{"compound": "InGaZnO₄ in a low-density amorphous state at 4.75 g/cm³", "system": "O atom (bonded to 1 In, 1 Ga and 1 Zn; 3.04 Å from the defect) at an O vacancy holding two H (charge 0; as two H on metals; the missing O was bonded to 2 In and 1 Zn; nearest metals In at 2.1 Å, In at 2.5 Å, Zn at 2.5 Å, Zn at 2.6 Å and Zn at 3.7 Å)", "method": "HSE06 on r2SCAN geometries", "remark": "such values missed their lab check; a learned potential made the glass", "quadrupole coupling C_Q of ¹⁷O [MHz]": 5.87}
{"compound": "CH₃I surface species on an Al₃Ti(110) slab with aluminum termination", "method": "optB88-vdW//rev-vdW-DF2", "remark": "the same calculation in rev-vdW-DF2 missed its lab check on binding energies", "harmonic free energy of adsorption at 10 Pa (200 °C) [eV]": 0.61, "harmonic free energy of adsorption at 10 Pa (300 °C) [eV]": 0.82, "harmonic free energy of adsorption at 10 Pa (400 °C) [eV]": 1.03}
{"compound": "amorphous HfO2 with 6.7 OH per nm²", "system": "reaction Hf(NMe2)4 → HfC8H24N4(H)* (in which the surface's O-H bond parts, with what it took from the surface in brackets; Hf(NMe2)4 = tetrakis(dimethylamido)hafnium) at a full inhibitor layer of CF3COOH (bound by CF3COOH + OH* → C2O2F3* + H2O; 4.2 per nm²), less one molecule per cell,, 1.19 nm² cell", "method": "rev-vdW-DF2//r2SCAN+rVV10", "remark": "not checked against measurements; one patch of a glass that a learned potential made", "reaction energy (from the separated reactants to the adsorbed products) [eV]": -0.99}
{"compound": "an O vacancy near the interface of amorphous ZrO2 on amorphous SiO2", "system": "3.1 Å into the amorphous SiO2 from interface 1, at a site bonded to 2 Si", "method": "HSE06", "remark": "one site in one model; a metastable level; this method missed its lab check; includes rebonding", "mass-weighted displacement ΔQ between the charge states (+1/0) [amu^½ Å]": 18.3}
{"compound": "4H-SiC", "system": "B on the Si site (B_Si), 4H polytype, Si(h) site, q = -1, no phonon-carrier scattering, defect concentration 1×10²⁰ cm⁻³, directionally averaged", "method": "r2SCAN + T-matrix and Boltzmann transport", "remark": "this method missed its lab check on dopants that give free carriers; the defect's scattering is probably a little low", "lattice thermal conductivity at 300 K (free paths limited by boundaries to 20 nm) [W/(m K)]": 28.7, "lattice thermal conductivity at 300 K (free paths limited by boundaries to 100 nm) [W/(m K)]": 77.3, "lattice thermal conductivity at 300 K (free paths limited by boundaries to 1000 nm) [W/(m K)]": 188}
{"compound": "bare W(110) surface", "system": "Hf atom (in C10H9ClHf; bonded to 10 C and Cl, and to 3 W of the surface) of reacted HfCp2Cl2 (split into C10H9ClHf (on W), H (on W) and Cl (on W)), surface coverage 0.88 nm⁻²", "method": "PBEsol ΔSCF on r2SCAN+rVV10 geometries", "remark": "its lab check passed, but had no case like this; its calibration, in a metal, may not carry over; other products may be lower; less sure for a transition metal in a compound", "core-level Hf 4f7/2 binding energy (from the Fermi level, calibrated to one measured line) [eV]": 15.31}
{"compound": "dissociative electron attachment to gas-phase InF₃(CO) giving InF₂(CO)⁻ (a weakly bound complex of fragments) + F", "method": "PBE0-D3(BJ)//ωB97X-D3(BJ)", "remark": "not checked against measurements", "thermochemical threshold energy at 0 K [eV]": 1.43}
{"compound": "a-SiO₂ with 4.1 OH/nm²", "system": "etch step (*O)3Si(OH) + H2O(g) → (*O)2Si(OH)2 + *OH (H2O breaking the Si-O back bond), site with one Si atom initially bonded to four O atoms (1.59, 1.61, 1.64, 1.65 Å), 1.45 nm² surface cell", "method": "HSE06-D3(BJ)//r2SCAN+rVV10", "remark": "r2SCAN+rVV10 missed its lab check on barriers; a higher saddle may lie on the way; one patch of a glass that a learned potential made; one site of one small amorphous model; the surface is metastable, as it has a lower form", "activation barrier (from the adsorbed state) [eV]": 1.71, "transition-state energy (relative to the separated reactants) [eV]": 0.97, "reverse barrier [eV]": 2.10}
{"compound": "reaction Ru(acac)3* → Ru(CH3C(O)CHC(CH2)O)(acac)2* + H* on Ru(0001) precovered with 7.5 H per nm²", "system": "1.59 nm² cell, acac: acetylacetonate", "method": "harmonic transition-state theory on RPBE//rev-vdW-DF2", "remark": "any barrier to entering the layer is left out; may be too fast, as any rise to the separated fragments isn't counted", "log10 of the reaction probability per collision from the gas (300 °C, if the layer doesn't block it)": -25.1}
{"compound": "pristine Mo(110) surface", "system": "reaction SiHMe3 → SiMe3* + H* (dissociative adsorption), periodic surface cell, 1.12 nm²", "method": "r2SCAN+rVV10", "remark": "not checked against measurements", "reaction energy (from the separated reactants to the product) [eV]": -2.14}
{"compound": "SiCl₂ on the silicon-terminated (021) surface of C49-phase TiSi₂ (lattice parameters a < c < b)", "method": "rev-vdW-DF2", "remark": "this method missed its lab check", "adsorption energy (negative if bound) [eV]": -2.13, "formation energy (against HCl(g), SiH4(g) and H2(g)) [eV]": -2.33}
{"compound": "clean TiN(100)", "system": "imidazole adsorbed, simulation cell cross-section 1.16 nm²", "method": "RPBE//r2SCAN+rVV10", "remark": "not checked against measurements; its electronic state is in doubt", "molecular adsorption energy (negative if bound) [eV]": -0.27}